Calculated properties

With r2SCAN+rVV10, we obtain for Be2(BH4)F3 (space group P21) (orbitals: B Be F H) a F p-orbital character of the VBM in the freestanding monolayer of 1 %, a monolayer VBM H(s) fraction of 45 %, a relative B-s weight at the conduction band edge of the isolated layer of 10 %, a B p contribution to the monolayer conduction band minimum of 3 %, a relative Be-s weight at the conduction band edge of the isolated layer of 45 % and a Be p contribution to the monolayer conduction band minimum of 10 %.